single Mo adatom at a square-microfacet (A-type) step on the Mg(0001) surface by RPBE (remark: the same calculation in r2SCAN+rVV10 missed its lab check on barriers; the adatom is metastable, as it's lower once it enters or rearranges the surface) => Ed for hopping along the lower side of the step edge 0.365 eV, step-descent barrier by hopping, from the upper step edge 0.396 eV, step-descent barrier by exchange, from the upper step edge 0.026 eV